| Compound | Symmetry | Functional | Result |
|---|---|---|---|
| Al₂Co₅La | I4/mmm | PET-OMat-S (machine-learned potential) | arithmetic mean of the Voigt and Reuss shear moduli 43.62 GPa; Hill Young's modulus EH 115.9 GPa; single-crystal elastic constant C11 184.1 GPa; single-crystal elastic constant C12 63.42 GPa; single-crystal elastic constant C13 94.57 GPa; single-crystal elastic constant C33 142.7 GPa |
| AlIr₂SiSr₂ | P4mm | vdW-DF-cx | near-Fermi-level density of states (DOS, window half-width ≈ 0.2 eV) 0.484 states/eV per atom |